Calculations on a Ga dangling bond with N_3 back-bonding and an added O, near the SiO2/GaN interface on the polar faces (interface 1 (SiO2 on Ga-polar GaN(0001)), 0.7 Å into the GaN) with r2SCAN (remark: one site in one model; the site was built around H, so may be tight; a lower structure may be missing; the passivant also bonds to other atoms; not checked against measurements) yield an O binding energy at fixed charge state q = +1 (free-atom reference, positive = bound) of 2.20 eV, an O binding energy at fixed charge state q = 0 (free-atom reference, positive = bound) of 4.37 eV, an O binding energy at fixed charge state q = -1 (free-atom reference, positive = bound) of 6.92 eV, an O BE w.r.t. isolated atom (Fermi level at GaN VB maximum, positive = bound) of 2.20 eV, an O binding energy Eb (free-atom reference, positive if bound, EF at GaN midgap) of 3.90 eV and an O removal energy referenced to the free atom at EF = Ev + Eg of GaN (positive if bound) of 6.21 eV.